RPBE on rescaled rev-vdW-DF2 geometries gives a single Cu-for-Nb substitution in the uppermost atomic plane of Nb(110) (remark: the same calculation in rev-vdW-DF2 missed its lab check on pure metals) a Cu-for-Nb substitution energy vs. solid copper and niobium of -0.05 eV and a ΔE_seg (this site minus the equivalent site at 4.6 Å depth) of -0.42 eV.
r²SCAN+rVV10 on rescaled rev-vdW-DF2 geometries gives a single N impurity on a lattice site in the uppermost plane of the stepped (10-15) surface of Ru (optimized geometry has N off its nominal site) (remark: the same calculation in rev-vdW-DF2 missed its lab check on pure metals) an energy change on replacing one ruthenium atom with nitrogen drawn from gaseous NH3 less 3/2 H2, the removed atom going to solid ruthenium of 1.12 eV and a ΔE_seg (this site minus the equivalent site at 3.9 Å depth) of -2.67 eV.
rev-vdW-DF2 gives B_Al in Al3Ta(110) (Al-terminated, top-plane site) (remark: this method missed its lab check on pure metals) an energy change on replacing one aluminum atom with boron drawn from gaseous BH3 less 3/2 H2, the removed atom going to solid aluminum of 0.32 eV and a ΔE_seg (this site minus the equivalent site at 5.3 Å depth) of -0.77 eV.
rev-vdW-DF2 gives As in place of one Rh atom 4.3 Å below the Al/Rh-terminated RhAl(110) surface (remark: this method missed its lab check on pure metals) an energy change on replacing one rhodium atom with arsenic drawn from gaseous AsH3 less 3/2 H2, the removed atom going to solid rhodium of 3.01 eV.
rev-vdW-DF2 gives boron incorporated at one Sc lattice site 2.6 Å beneath the ScSi(010) surface (Sc-terminated) (axes c < a < b, B relaxes off the site) (remark: this method missed its lab check on pure metals; metastable, as a structure with a displaced host atom lies over 1 eV lower) an energy change on replacing one scandium atom with boron drawn from gaseous BH3 less 3/2 H2, the removed atom going to solid scandium of 3.16 eV.
r²SCAN+rVV10 on rescaled rev-vdW-DF2 geometries predicts that Cu replacing one Si atom at a depth of 0.6 Å in Ni-terminated δ-Ni2Si(100) (lattice constants ordered b < a < c) (remark: the same calculation in rev-vdW-DF2 missed its lab check on pure metals; the clean slab may be magnetic) has a Cu-for-Si substitution energy vs. solid copper and silicon of 2.23 eV.
RPBE on rescaled rev-vdW-DF2 geometries predicts that Ti substituting for one Ta atom at a depth of 3.3 Å in Si-terminated TaSi2(10-12) (remark: the same calculation in rev-vdW-DF2 missed its lab check on pure metals) has a Ti-for-Ta substitution energy vs. solid titanium and tantalum of -0.25 eV and a ΔE_seg (this site minus the equivalent site at 4.2 Å depth) of -0.08 eV.
r²SCAN gives amorphous Ru50Ti50 with one Ti atom replaced by Ir (site-averaged) (remark: not checked against measurements; a learned potential made the glass; only 1 site gave a value) a substitutional energy with respect to bulk iridium and bulk titanium of 0.28 eV.
PBEsol on r²SCAN geometries predicts that Ti on Ta's site in amorphous Ru37Ta37N26 (mean over sites) (remark: not checked against measurements; a learned potential made the glass; only 2 sites gave a value) has a substitutional energy with respect to bulk titanium and bulk tantalum of -0.65 eV.
r²SCAN+rVV10 on rescaled rev-vdW-DF2 geometries predicts that Sb substituting for one Ti atom at a depth of 1.3 Å in Al-terminated Al3Ti(110) (optimized geometry has Sb off its nominal site) (remark: the same calculation in rev-vdW-DF2 missed its lab check on pure metals) has an energy change on replacing one titanium atom with antimony drawn from gaseous SbH3 less 3/2 H2, the removed atom going to solid titanium of 0.56 eV and a ΔE_seg (this site minus the equivalent site at 4.0 Å depth) of -0.77 eV.
r²SCAN+rVV10 on rescaled rev-vdW-DF2 geometries predicts that substitutional O at the Si site 3.3 Å below the Ni/Si-terminated NiSi(010) surface (lattice parameters b < a < c, O moves off the lattice site on relaxation) (remark: the same calculation in rev-vdW-DF2 missed its lab check on pure metals) has a reaction energy for substituting O for Si, consuming H2O(g) and releasing H2(g) and Si(s) of 3.04 eV and a ΔE_seg (this site minus the equivalent site at 5.0 Å depth) of -0.13 eV.
BEEF-vdW on rescaled rev-vdW-DF2 geometries gives Co(0001) (FM state) with Sb on one Co site 1.9 Å deep (remark: the same calculation in rev-vdW-DF2 missed its lab check on pure metals) a substitution energy ΔE_sub (Sb source: SbH3 gas minus 3/2 H2, Co sink: bulk ferromagnetic Co) of -0.32 eV and a ΔE_seg (this site minus the equivalent site at 4.0 Å depth) of 0.24 eV.
RPBE on rescaled rev-vdW-DF2 geometries predicts that C substituting for one Co atom at a depth of 3.8 Å in Si-terminated CoSi2(111) (remark: the same calculation in rev-vdW-DF2 missed its lab check on pure metals; the thin clean slab is slightly more stable with its upper planes slid) has a C-for-Co replacement energy (reservoirs: gaseous CH4 minus 2 H2, ferromagnetic bulk Co) of 4.58 eV.
RPBE on rescaled rev-vdW-DF2 geometries gives substitutional F at the Ru site 2.1 Å below the Al/Ru-terminated RuAl(110) surface (optimized geometry has F off its nominal site) (remark: the same calculation in rev-vdW-DF2 missed its lab check on pure metals) a reaction energy for substituting F for Ru, consuming HF(g) and yielding ½ H2(g) and Ru(s) of 2.25 eV and a ΔE_seg (this site minus the equivalent site at 4.2 Å depth) of -0.51 eV.
BEEF-vdW on rescaled rev-vdW-DF2 geometries gives a substitutional Si impurity at a lattice site 1.8 Å beneath the (100) surface of Cu (remark: the same calculation in rev-vdW-DF2 missed its lab check on pure metals) a Si-for-Cu substitution energy vs. solid silicon and copper of -0.06 eV and a ΔE_seg (this site minus the equivalent site at 5.4 Å depth) of 0.14 eV.
BEEF-vdW on rescaled rev-vdW-DF2 geometries gives a substitutional Mn impurity at a lattice site 4.4 Å beneath the (111) surface of Ir (remark: the same calculation in rev-vdW-DF2 missed its lab check on pure metals) a Mn-for-Ir replacement energy relative to a single Mn atom in vacuum and solid Ir of -3.96 eV.